Calculated properties

| Crystal | Space group | Functional | Bulk modulus K [GPa] |
|---|---|---|---|
| Hf3NbRu2 | I-4m2 | MACE-MPA-0 (machine-learned potential) | 164 |